When cubic ZnTe is calculated with r2SCAN+rVV10, the min. optical phonon freq. (Γ point) is 181 cm⁻¹, the highest Γ-point phonon frequency including LO–TO splitting is 207 cm⁻¹ and the mean infrared-active phonon frequency is 181 cm⁻¹.
When Tl2ZnGeTe4 in I-42m is calculated with r2SCAN+rVV10, the min. optical phonon freq. (Γ point) is 25 cm⁻¹ and the highest Γ-point phonon frequency including LO–TO splitting is 233 cm⁻¹.